DFT results

Crystal & Case & Method & Remark & Most stable defect charge state with the Fermi energy at the amorphous La2O3 valence-band edge [e] & Stable charge state at the CBM of amorphous La2O3 [e] \\
\hline
interstitial-type H defect near the boundary of non-crystalline La2O3 on non-crystalline SiO2 & 4.0 Å into the amorphous La2O3 from interface 1, bonded to 1 O at charge +2, bonded to 2 La at charge -1 & HSE06 & one site in one model; shallow levels aren't counted; its depth differs with its charge & 2 & -1 \\